DFT results

formula; symmetry; case; theory; remark; result
ordered Ga0.5Al0.5As(100) surface; Imm2; film thickness 3.7 Å; DFT-HSE06; doubtful: this k-mesh is coarse for a metal; work function φ 5.81 eV
Bi1 C3 Ti4; P6_3/mmc; -; PET-OMat-S (machine-learned potential); -; B_0 147 GPa
Ta2VO6; P42/mnm; Sb substituting for V, 1 in 4; DFT-r2SCAN; not the ground state; "unit-cell edge length a 4.799 Å; c-axis length 9.270 Å; average distance from the impurity site to the 6 nearest atoms 2.226 Å; lattice volume change on a per-atom basis 2.912 %"
post-perovskite magnesium metagermanate; Cmcm; Mn dopant on a Ge site, 1 out of 6; DFT-PBEsol; -; "net μ_spin per cell 3 μB; largest local spin magnetic moment μ_spin 2.503 μB"